Simulation summary

K2AgInF6 (Fm-3m) was studied in PBEsol (remark: without LO-TO splitting), where its highest zone-center phonon equals 502 cm⁻¹.

Within PBEsol, InAlS3 (P63/mmc) (-1% uniaxial strain along [11-20]) (remark: without LO-TO splitting) is found to have a highest zone-center phonon of 454 cm⁻¹.